DFT results

Calculations on ordered TaGe0.25Sn0.75 (space group No. 8) with PBEsol yield a density of states within about 0.2 eV of the Fermi level of 0.712 states/eV per atom.